First-principles data

Br1 Rh1 Te1 (space group P3m1) by DD-RSH-CAM => calculated VBM–CBM gap 1.45 eV